Calculated properties

Hf4Te3Se5 (P3m1, #156), temperature: 300, bands: hse06, doping: 20 by Boltzmann transport with scattering in proportion to the density of states (r2SCAN's bands fitted to HSE06's, with spin-orbit coupling) -> Seebeck coefficient with 10²⁰ electrons per cm³ at 300 K, with scattering in proportion to the density of states -107 μV/K, Seebeck coefficient with 10²⁰ holes per cm³ at 300 K, with scattering in proportion to the density of states 42 μV/K
LaScPd2Bi2 (R3m, #160), temperature: 300, bands: hse06, doping: 20 by Boltzmann transport with scattering in proportion to the density of states (r2SCAN's bands fitted to HSE06's, with spin-orbit coupling) -> Seebeck coefficient with 10²⁰ electrons per cm³ at 300 K, with scattering in proportion to the density of states -185 μV/K, Seebeck coefficient with 10²⁰ holes per cm³ at 300 K, with scattering in proportion to the density of states 35 μV/K
AgBiTe2 (R3m, #160), temperature: 300, bands: hse06, doping: 20 by Boltzmann transport with scattering in proportion to the density of states (r2SCAN's bands fitted to HSE06's, with spin-orbit coupling) -> Seebeck coefficient with 10²⁰ electrons per cm³ at 300 K, with scattering in proportion to the density of states 0.0 μV/K, Seebeck coefficient with 10²⁰ holes per cm³ at 300 K, with scattering in proportion to the density of states -19 μV/K
Sr2LaGeN (Pnma, #62), temperature: 300, bands: hse06, doping: 20 by Boltzmann transport with scattering in proportion to the density of states (r2SCAN's bands fitted to HSE06's, with spin-orbit coupling) -> Seebeck coefficient with 10²⁰ electrons per cm³ at 300 K, with scattering in proportion to the density of states -116 μV/K, Seebeck coefficient with 10²⁰ holes per cm³ at 300 K, with scattering in proportion to the density of states 16 μV/K
La5Ge3N (P63/mcm, #193), temperature: 300, bands: hse06, doping: 20 by Boltzmann transport with scattering in proportion to the density of states (r2SCAN's bands fitted to HSE06's, with spin-orbit coupling) -> Seebeck coefficient with 10²⁰ electrons per cm³ at 300 K, with scattering in proportion to the density of states -2 μV/K, Seebeck coefficient with 10²⁰ holes per cm³ at 300 K, with scattering in proportion to the density of states 57 μV/K
HfMoTe2SeS (P-3m1, #164), temperature: 300, doping: 20 by scattering in proportion to the density of states in r2SCAN with spin-orbit coupling -> Seebeck coefficient with 10²⁰ electrons per cm³ at 300 K, with scattering in proportion to the density of states -84 μV/K, Seebeck coefficient with 10²⁰ holes per cm³ at 300 K, with scattering in proportion to the density of states -8 μV/K
Ca2La3GeAs2N (Cmcm, #63), temperature: 300, bands: hse06, doping: 20 by Boltzmann transport with scattering in proportion to the density of states (r2SCAN's bands fitted to HSE06's, with spin-orbit coupling) -> Seebeck coefficient with 10²⁰ electrons per cm³ at 300 K, with scattering in proportion to the density of states -22 μV/K, Seebeck coefficient with 10²⁰ holes per cm³ at 300 K, with scattering in proportion to the density of states 15 μV/K